* NbS₂Cl₂ (space group C2/m): r2SCAN meta-GGA electron DOS mass 2.11 m_e, minimum directional electron effective mass 1.12 m_e, m*_e along the heaviest axis 4.27 m_e, splitting between the lowest and next conduction bands at the conduction band minimum 0.60 eV, valence-band DOS effective mass 4.81 m_e, m_h* along the lightest direction 1.39 m_e
* NaMgHg₂ (space group Fm3̄m): phonons alone in r2SCAN, at 300 K electron mean free path λ at 300 K (r2SCAN) 7.7 nm